First-principles data

Crystal  Symmetry  Method  Result
Ba2Sr2P2O  I4/mmm  r2SCAN+rVV10  nearest neighbours (Sr–O) 2.43 Å; nearest neighbours (Ba–O) 2.90 Å; nearest neighbours (Sr–P) 3.26 Å
spinel Y2CdS4  Fd-3m, #227  r2SCAN+rVV10  nearest neighbours (Cd–S) 2.55 Å; nearest neighbours (Y–S) 2.73 Å
NaBS2  R-3c, #167  r2SCAN  nearest neighbours (B–S) 1.77 Å; nearest neighbours (Na–S) 2.95 Å
Th2N2Se  P-3m1  r2SCAN  nearest neighbours (Th–N) 2.37 Å; nearest neighbours (Th–Se) 3.16 Å
Ga2GeO5  Cmcm, #63  r2SCAN  nearest neighbours (Ge–O) 1.81 Å; nearest neighbours (Ga–O) 1.89 Å
Sr4Zr4O11  Pm, #6  r2SCAN  nearest neighbours (Zr–O) 2.07 Å; nearest neighbours (Sr–O) 2.50 Å
AgScTiS4  Imma  r2SCAN  nearest neighbours (Ti–S) 2.43 Å; nearest neighbours (Ag–S) 2.48 Å; nearest neighbours (Sc–S) 2.56 Å
Ag2CdSiSe2S2  C2, #5  r2SCAN  nearest neighbours (Si–S) 2.14 Å; nearest neighbours (Si–Se) 2.29 Å; nearest neighbours (Ag–S) 2.52 Å; nearest neighbours (Cd–S) 2.59 Å
AgInSnS4  Imma, #74  r2SCAN  nearest neighbours (Ag–S) 2.49 Å; nearest neighbours (Sn–S) 2.56 Å; nearest neighbours (In–S) 2.62 Å
Lu2Ti4O11  C2/c, #15  r2SCAN  nearest neighbours (Ti–O) 1.79 Å; nearest neighbours (Lu–O) 2.18 Å
Ba4InSbO8  Cmmm, #65  r2SCAN  nearest neighbours (Sb–O) 1.99 Å; nearest neighbours (In–O) 2.12 Å; nearest neighbours (Ba–O) 2.58 Å
SbSiSe3  R-3, #148  r2SCAN+rVV10  nearest neighbours (Si–Si) 2.28 Å; nearest neighbours (Si–Se) 2.29 Å; nearest neighbours (Sb–Se) 2.91 Å
Ba4ZrRu3O12  R-3m  r2SCAN  nearest neighbours (Ru–O) 1.98 Å; nearest neighbours (Zr–O) 2.08 Å; nearest neighbours (Ba–O) 2.82 Å
NdBi2O4Cl  P4/mmm  r2SCAN  nearest neighbours (Bi–O) 2.24 Å; nearest neighbours (Nd–O) 2.45 Å; nearest neighbours (Bi–Cl) 3.42 Å
GaAl3P4  P-43m, #215  r2SCAN  nearest neighbours (Al–P) 2.37 Å; nearest neighbours (Ga–P) 2.37 Å
CsPrS2  R-3m, #166  r2SCAN+rVV10  nearest neighbours (Pr–S) 2.89 Å; nearest neighbours (Cs–S) 3.50 Å
CaCr2F12  P-1, #2  r2SCAN+U+rVV10  nearest neighbours (Cr–F) 1.71 Å; nearest neighbours (Ca–F) 2.25 Å
Ba2MnZn2As2O2  I4/mmm  r2SCAN  nearest neighbours (Mn–O) 2.11 Å; nearest neighbours (Zn–As) 2.57 Å; nearest neighbours (Ba–O) 2.76 Å
double perovskite La2CoFeO6  R-3, #148  r2SCAN+U  nearest neighbours (Co–O) 1.93 Å; nearest neighbours (Fe–O) 1.99 Å; nearest neighbours (La–O) 2.43 Å
CeSe2S  P2_1/m, #11  r2SCAN+rVV10  nearest neighbours (Se–Se) 2.33 Å; nearest neighbours (Ce–S) 2.78 Å
Li2PdP2O7  Imma, #74  r2SCAN  nearest neighbours (P–O) 1.50 Å; nearest neighbours (Li–O) 1.94 Å; nearest neighbours (Pd–O) 2.03 Å
Sr3HoRhO6  R-3c, #167  r2SCAN  nearest neighbours (Rh–O) 2.08 Å; nearest neighbours (Ho–O) 2.26 Å; nearest neighbours (Sr–O) 2.52 Å
In2ZrF6  C2/m, #12  r2SCAN+rVV10  nearest neighbours (Zr–F) 2.00 Å; nearest neighbours (In–F) 2.49 Å
Mn3As  Cmcm, #63  r2SCAN  nearest neighbours (Mn–As) 2.54 Å